DFT results

Sc2AgGa2 (P4/mbm) by DFT (PBEsol) (remark: without LO-TO splitting) => highest zone-center phonon 275 cm-1
Nb6Mo5Pt (Immm) by r2SCAN meta-GGA => formation energy -0.24 eV/atom